First-principles data

## V_O at the 180° (010) DW in polar o-phase HfO2 (Pca2_1), with the tetragonal pattern kept and the polar layers in register, charge +2, defect at (0.25, 0.75, 0.25) of the non-polar parent's cell, 3-fold O site, one defect per 106 Å² of wall
LDA on r2SCAN+rVV10 geometries results
remark: not checked against measurements; uncorrected for its images' field, which can attract the wall
abs(ΔE) between the two domains: 0.012 eV

## Al impurity replacing Hf at the 180° DW on (010) in the polar o-phase (Pca2_1) of Hf0.5Zr0.5O2, with the tetragonal pattern kept and the polar layers in register, cations ordered in planes that alternate along c, charge -1, defect at (0, 0, 0) of the non-polar parent's cell, one defect per 53 Å² of wall
PBEsol on r2SCAN+rVV10 geometries results
remark: not checked against measurements; uncorrected for its images' field, which can attract the wall
abs(ΔE) between the two domains: 0.000 eV

## polar orthorhombic Pca2₁ HfO2 with Y on an Hf site paired with a vacant O site at the 180° domain wall on (010), with the tetragonal pattern reversed and the polar layers in register, which is locally Pbca, charge +1, defect at (0, 0, 0) and (0.25, -0.25, -0.25) of the non-polar parent's cell, 3-fold O site, one defect per 53 Å² of wall
HSE06 on r2SCAN+rVV10 geometries results
remark: not checked against measurements; the defect partly reverses its neighbours; the defect changes its form as the wall passes; uncorrected for its images' field, which can attract the wall
abs(ΔE) between the two domains: 0.103 eV

## La impurity replacing Hf at the 180° DW on (010) in the polar o-phase (Pca2_1) of HfO2, with the tetragonal pattern kept and the polar layers in register, at -1% biaxial strain across the polar axis, charge -1, defect at (0, 0, 0) of the non-polar parent's cell, one defect per 53 Å² of wall
r2SCAN+rVV10 results
remark: not checked against measurements; uncorrected for its images' field, which can attract the wall
abs(ΔE) between the two domains: 0.000 eV

## Si impurity replacing Hf at the 180° DW on (010) in the polar o-phase (Pca2_1) of Hf0.5Zr0.5O2, with the tetragonal pattern kept and the polar layers in register, cations ordered in planes that alternate along c, at +1% biaxial strain across the polar axis, charge 0, defect at (0, 0, 0) of the non-polar parent's cell, one defect per 53 Å² of wall
HSE06 on r2SCAN+rVV10 geometries results
remark: not checked against measurements; the defect partly reverses its neighbours
abs(ΔE) between the two domains: 0.000 eV

## polar orthorhombic Pca2₁ HfO2 with Al on an Hf site paired with a vacant O site at the 180° domain wall on (100), with the tetragonal pattern reversed and the polar layers in register, charge +1, defect at (0, 0, 0) and (-0.25, -0.25, 0.25) of the non-polar parent's cell, 3-fold O site, one defect per 51 Å² of wall
HSE06 on r2SCAN+rVV10 geometries results
remark: not checked against measurements; uncorrected for its images' field, which can attract the wall
abs(ΔE) between the two domains: 0.003 eV

## polar orthorhombic Pca2₁ Hf0.5Zr0.5O2 with La on an Hf site paired with a vacant O site at the 180° domain wall on (100), with the tetragonal pattern reversed and the polar layers in register, cations ordered in planes that alternate along c, charge +1, defect at (0, 0, 0) and (-0.25, -0.25, -0.25) of the non-polar parent's cell, 3-fold O site, one defect per 51 Å² of wall
r2SCAN on r2SCAN+rVV10 geometries results
remark: not checked against measurements; the defect changes its form as the wall passes; uncorrected for its images' field, which can attract the wall
abs(ΔE) between the two domains: 1.510 eV